First-principles data

Crystal, Symmetry, Theory, Atomic volume [Å^3/atom]
K₂PtH₄ (potassium platinum hydride), "P4₂/mnm, No. 136", DFT-HSE06, 18.5